DFT results

hydroxylated monoclinic HfO2(001), with 7.6 bridging OH per nm², C atom (in CH3AlCl; bonded to 3 H and Al) of the adsorbed product of the step O-H* + AlMe2Cl → O-AlMeCl* + CH4, coverage 0.95 per nm²
functional: r2SCAN ΔSCF on r2SCAN+rVV10 geometries
remark: its lab check passed, but had no case like this; the product may have lower forms
C 1s binding energy (referenced to the vacuum level of the adsorbate-free surface, calibrated to one measured line): 288.06 eV

O-deficient orthorhombic Pca2_1 ZrO2 with uncompensated vacancies on 1.56% of the O sites, (111)-oriented film under 0% in-plane biaxial strain, Zr32O63 cell, homogeneous switching through the tetragonal structure
functional: r²SCAN
remark: the same calculation in r2SCAN+rVV10 missed its lab check; real films switch at far lower fields
forward-switching intrinsic Ec, from the steepest gradient of the energy–polarization path: 10.2 MV/cm
ideal coercive field from the steepest point of the switching energy profile, backward: 10.4 MV/cm

gas-phase ligand-exchange reaction Ta(CH3)3Cl2 + SiH3N(CH3)2 → Ta(N(CH3)2)(CH3)2Cl2 + SiH3CH3
functional: PBE0-D3(BJ)//ωB97X-D3(BJ)
remark: not checked against measurements
enthalpy change from reactants to products at 298 K: -81.1 kJ mol⁻¹

amorphous Ga-Zn-O with Ga:Zn = 5:1, O atom (bonded to 3 Ga; 3.23 Å from the defect) at an O vacancy (charge +2; the missing O was bonded to 2 Ga and 1 Zn; nearest metals Ga at 1.8 Å, Zn at 2.4 Å, Ga at 2.5 Å, Ga at 3.2 Å and Ga at 3.5 Å)
functional: LAK on r2SCAN geometries
remark: such values missed their lab check; a learned potential made the glass
¹⁷O NMR quadrupolar coupling parameter C_Q: 3.67 MHz

amorphous Ga-Zn-O with Ga:Zn = 1:1, 36 Zn atoms, defect-free, melt-quenched sample 4
functional: r²SCAN
remark: such values missed their lab check; a learned potential made the glass
average magnitude of the ⁶⁷Zn quadrupole coupling constant C_Q over all Zn atoms: 21.4 MHz
mean absolute value of C_Q (e²qQ/h) for ⁶⁷Zn in the 27 ZnO4 polyhedra: 21.9 MHz
mean absolute value of C_Q (e²qQ/h) for ⁶⁷Zn in the 8 ZnO5 polyhedra: 20.3 MHz

α-PbO2-type TiO2 with 1 B and 1 Ta both substituting for Ti per 16 formula units, relaxed to zero stress, lowest-energy configuration sampled
functional: r2SCAN+rVV10
remark: this method missed its lab check; the rutile cell can't hold a distortion that may lower it; these methods wrongly put other TiO2 phases below rutile; the α-PbO2-type cell's phonons weren't tested
energy difference ΔE relative to the rutile structure: -10.1 meV per formula unit

w-AlN, arsenic substitutional on aluminum (As(Al)), μ_tot(q = -1) = 1 μB, μ_tot(q = -2) = 0 μB
functional: DD-r2SCAN
remark: one charge is never the lowest (negative U); such values missed their lab check
photon energy of vertical emission on electron capture at charge -1, if radiative: 0.57 eV
E_abs for electron photoemission to the conduction band from q = -2 (vertical): 2.58 eV
vertical photoluminescence energy for hole capture at charge -2: 4.06 eV
vertical photoionisation energy for hole release from charge state -1: 6.08 eV

ZnO:S (wurtzite, 8.33% of anion sites substituted), unstrained single-domain Zn48O44S4 supercell
functional: LDA
remark: the same calculation in r2SCAN+rVV10 missed its lab check
piezoelectric strain coefficient d33: 11.1 pm/V
piezoelectric strain coefficient d31: -5.7 pm/V
piezoelectric strain coefficient d15: -13.4 pm/V
film piezoelectric modulus d33,f under substrate clamping, along c: 5.43 pm/V

V substituting for Ru in amorphous Ru72B28, site-averaged
functional: r²SCAN
remark: not checked against measurements; a learned potential made the glass; sites were chosen for an easy hop of the host's atom
binding energy to a neighboring Ru vacancy (positive = attractive): -0.02 eV
migration barrier into a neighboring Ru vacancy: 0.62 eV

Si(100)-(2×1), with one Br on each dimer atom, etch step (*Si)2SiBr2 + H2O(g) → (*Si)SiBr2(OH) + *SiH (H2O breaking the Si-Si back bond; once the site has reacted with 1 Br2), 1.18 nm² cell
functional: r2SCAN+rVV10
remark: not checked against measurements; includes the strain of a crowded layer; one ligand starts as a bridge to another atom
adsorption energy E_ads before reaction (negative = exothermic): -0.24 eV
reaction energy E_rxn of product formation at the best site located, referenced to infinitely separated reactants: -1.60 eV

amorphous InGaZnO4 with 6.9 OH per nm², band of the bend of OH bonded to two Zn (mixed with the bend of OH bonded to Ga; the higher in wavenumber of 2 such; one mode per cell) at the reacting site before the step O-H* + O-AlMe2* → (O)2AlMe* + CH4 (earlier: AlMe3 monomer binds at O-H and loses Me as CH4), 1.2 nm² cell
functional: GGA-PBEsol
remark: such values missed their lab check in r2SCAN+rVV10; one small patch, and a learned potential made the glass
harmonic wavenumber: 884 cm⁻¹

NTi (Fm-3m), ordered F-for-N substitution (1 per 8 N sites), neutral Ti8N7F cell of symmetry Fm-3m, in tension along [100], other stresses relaxed
functional: r²SCAN
volumetric strain at a tensile strain of 15%: 9.3 %
volumetric strain at a tensile strain of 17.5%: 10.9 %

reaction of adsorbed MoBr2 with adsorbed hydrogen to form adsorbed MoBr and adsorbed HBr on Mo/Si-terminated tetragonal MoSi2(110)
functional: optB88-vdW//rev-vdW-DF2
remark: the same calculation in rev-vdW-DF2 missed its lab check; no saddle, and the path may rise further
ΔE_max of the proposed path vs. separately adsorbed reactants: 2.01 eV

adsorbed SiH3 on Si-terminated NiSi2(111) carrying 8.7 pre-adsorbed Cl per nm², surface cell area 1.15 nm²
functional: RPBE//rev-vdW-DF2
remark: the same calculation in rev-vdW-DF2 missed its lab check on clean surfaces; the surface itself rearranges; the layer rearranges into a higher form than its reference, and a lower one may exist; an adsorbed state may be short-lived
formation energy with SiH4(g) and H2(g) as reference states: 1.61 eV
ΔE_ads relative to the clean surface (positive = weaker adsorption): 1.90 eV

rearranged form of amorphous Si3N4 with F and NH, after replacing 3.4 N per nm² by 3 F each, removal of one surface atom as SiF4(g), 1.16 nm² cell
functional: HSE06//r2SCAN+rVV10
remark: not checked against measurements; a rebuilt layer, which a real surface needn't reach; an upper bound; one patch of a glass that a learned potential made
minimum removal energy over the sites sampled, any ligands coming from the surface: 2.31 eV

amorphous In-Ga-O with In:Ga = 1:2, O atom (bonded to 1 In and 2 Ga; 3.40 Å from the defect) at an O vacancy with one H 3.6 Å away (charge -1; as H on metal; the missing O was bonded to 1 In and 2 Ga; the metals nearest to the vacant site are In at 1.5 Å, Ga at 1.7 Å, In at 2.5 Å, Ga at 3.0 Å and Ga at 3.3 Å)
functional: r²SCAN
remark: not checked against measurements; a learned potential made the glass; metals trap two of the electrons, and in HSE06 such forms are almost never as stable as charge +1; without the cell's charged background, about 0.2 eV higher per unit of positive charge; with the core hole its sign may differ
ΔEB(O 1s, initial state) with respect to the pristine-film O average: 0.20 eV
O 1s binding energy shift in the initial-state approximation, relative to the same atom without the defect: -0.38 eV

α-quartz O2Si (P3221), nitrogen–hafnium defect pair (N(O)–Hf(Si)), charge +2, spin 1/2, about C1 symmetry, nucleus: Si with 4 O at 1.58 to 1.74 Å, 2.74 Å from the atom with the most spin
functional: DD-PBE0 on HSE06 geometries
remark: the isotropic part lacks core polarization
Fermi-contact hyperfine coupling a for silicon-29: 6.72 MHz
axial component b of the ²⁹Si hyperfine tensor (A∥ = a + 2b): -1.07 MHz

layered La-doped Pca2₁ HfO2, La on 12.5% of cation sites filling adjacent cation planes ⊥ b in turn, with compensating vacancies on 3.12% of O sites, fully relaxed Hf28La4O62 supercell
functional: HSE06 on r2SCAN+rVV10 geometries
remark: not checked against measurements
computed electronic band gap (counting any defect levels): 5.0 eV

AuAl2 (Fm-3m), Rh on Au's site, rich limits set by the pure elements or spontaneous vacancies, ignoring other compounds
functional: PBEsol on r2SCAN geometries
remark: not checked against measurements
Rh impurity formation energy in the Au-rich limit, referenced to bulk Rh: -0.79 eV
Rh impurity formation energy in the Al-rich limit, referenced to bulk Rh: -2.14 eV

a bilayer of GaSe-type Ga2SSe (S-Ga-Ga-Se from the bottom) on H-MoTe2 in AbA BccB stacking, sites lettered from the bottom, anions in capitals, strained to a common lattice
functional: LDA
remark: not checked against measurements
valence-band maximum (VBM) vs. vacuum above the slab: -5.075 eV
E_CBM − E_vac (top side): -3.998 eV

N on O's site near the interface of amorphous Al2O3 on amorphous InGa3Zn2O8, 1.8 Å into the amorphous Al2O3 from interface 1, at a site bonded to 2 Al + 1 Ga
functional: HISS
remark: one site in one model; shallow levels aren't counted; includes a wider rearrangement of the stack; a more oxidized form may be more stable
stable charge state at the VBM of amorphous InGa3Zn2O8: 3 e
q(EF = E_CBM), a-InGa3Zn2O8: -1 e

Ge vacancy near the SiO2/relaxed Si0.25Ge0.75(001) interface, 4.7 Å from interface 2 on the Si0.25Ge0.75 side, at a site with 3 Ge and 1 Si nearest neighbours
functional: HSE
remark: one site in one model; includes a wider rearrangement of the stack; not converged with the cell's size; this method missed its lab check
Et − Ev (0/-1), Si0.25Ge0.75: 0.20 eV
E_CBM(Si0.25Ge0.75) − ε(0/-1): 0.63 eV
0/-1 trap level above the valence band edge of amorphous SiO2: 4.57 eV
CTL (0/-1) depth below the a-SiO2 CBM: 2.90 eV

HfZrO4 (Pc), Al on Hf's site next to Sc on Hf's site, polar orthorhombic phase, Hf and Zr in alternate (001) planes, charge -1, spin 1/2, about C1 symmetry, nucleus: Sc with 7 O at 2.04 to 2.58 Å, part of the defect, 2.58 Å from the atom with the most spin
functional: PBEsol on HSE06 geometries
remark: not checked against measurements; this charge is never the stable one
e²qQ/h of ⁴⁵Sc: -17.9 MHz

amorphous In-Ga-O with In:Ga = 1:1, Ga atom (neighbours O at 1.82, 1.83, 1.86 and 1.88 Å; nearest metal Ga at 2.78 Å), defect-free, melt-quenched sample 7
functional: HSE06 ΔSCF on r2SCAN geometries
remark: not checked against measurements; a learned potential made the glass
EB(Ga 2p) − ⟨EB(Ga 2p, defect-free film)⟩: -0.04 eV

elementary step Si3H8* → SiH3SiHSiH3* + H* on CoSi(100) (Co/Si termination, PF3 precoverage 4.3 nm⁻²), surface cell area 1.17 nm²
functional: rev-vdW-DF2
remark: this method missed its lab check on clean surfaces' barriers; further bonds break past the saddle
ETS − EIS, with the adsorbed reactant as initial state: 1.28 eV
transition-state energy relative to the gas-phase reactant: 0.10 eV

amorphous multicomponent oxide with In, Ga and Zn cations in a mole ratio of 4:1:1, O atom (bonded to 3 In and 1 Zn; 3.98 Å from the defect) at interstitial H (charge +1; as a hydroxyl; nearest metals In at 2.5 Å, Zn at 2.5 Å, In at 2.6 Å, In at 2.8 Å and In at 3.0 Å)
functional: r²SCAN
remark: not checked against measurements; a learned potential made the glass; without the cell's charged background, about 0.2 eV higher per unit of positive charge; with the core hole its sign may differ
ΔEB(O 1s, initial state) with respect to the pristine-film O average: 0.53 eV
O 1s binding energy shift in the initial-state approximation, relative to the same atom without the defect: 0.10 eV

adsorbate-free Pd (111) facet, N atom (in H3N2; bonded to 2 H and N, and to Pd of the surface) of the adsorbed product of the step N2H4 → NHNH2* + H* (N2H4 dissociates at a bond to H), adsorbed at an areal density of 0.95/nm²
functional: r2SCAN on r2SCAN+rVV10 geometries
remark: the product may have lower forms
Q_Bader of N (ground state): -0.78 e
Bader charge of N with the core hole (hole charge included): -0.98 e
number of electrons gained by the adsorbate on core-hole formation from Bader analysis, which overestimates the charge transfer: 0.69

Ir(111), with a quarter layer of O in fcc hollows (2×2), Mo atom (in Cl3MoO; bonded to O and 3 Cl, and to O of the surface) of reacted MoOCl4 (split into Cl3MoO (on Ir and O) and Cl (on Ir)), coverage 0.98 per nm²
functional: r2SCAN ΔSCF on r2SCAN+rVV10 geometries
remark: its lab check passed, but had no case like this; its calibration, in a metal, may not carry over; other products may be lower; less sure for a transition metal in a compound
BE(Mo 3d5/2) relative to the Fermi edge with single-line experimental calibration: 229.95 eV

cubic diamond (C), hafnium on a lattice site (Hf(C)), q = +1, S = 1/2, approximate Cs symmetry
functional: r2SCAN on HSE06 geometries
integrated spin density summed over all C sites: 0.88 electrons
integrated spin density summed over all Hf sites: 0.12 electrons

amorphous In-Ga-Zn oxide (In:Ga:Zn = 2:1:1), In atom (bonded to 6 O; 3.76 Å from the defect) at interstitial H (charge -1; as a hydroxyl; nearest metals Ga at 2.2 Å, Zn at 2.3 Å, In at 2.4 Å, In at 3.0 Å and In at 3.0 Å)
functional: HSE06 on r2SCAN geometries
remark: such values missed their lab check, which had only other elements; a learned potential made the glass; it may ionize in a larger cell; metals trap two of the electrons, and in HSE06 such forms are almost never as stable as charge +1; the sign means little, as η is near 1
QCC C_Q for In-115: -174 MHz

(0001) LaF3, ligand transfer F* + Al(CH3)3 → CH3* + AlF(CH3)2, which hands CH3 to a top La atom (originally bonded to 9 F; already with 2 CH3 in place of as many F), 1.33 nm² surface cell
functional: transition-state theory on ωB97M-V//r2SCAN+rVV10
remark: r2SCAN+rVV10 missed its lab check on barriers; a higher saddle may lie on the way; the barrier may be largely the molecule's release from another site; the products lie above the transition state
log10 r (r in s⁻¹ per free site) from the gas phase at 1 Torr, 350 °C: -3.6
log10 of the rate coefficient in s⁻¹ for crossing the activation barrier from the adsorbed state, 150 °C: -9.1
log10 of the rate coefficient in s⁻¹ for crossing the activation barrier from the adsorbed state, 250 °C: -5.1
log10 of the rate coefficient in s⁻¹ for crossing the activation barrier from the adsorbed state, 350 °C: -2.3

second transition state in the aqueous cleavage of the Si-O bond of Si(OH)3-OH by F⁻, 1 further explicit water, etchant at 1 mol/L, associative path; at this point: Si-O breaks and H transfer
functional: B3LYP-D4/C-PCM
Si–O(leaving group) distance: 2.508 Å
absolute value of the imaginary frequency: 161 cm⁻¹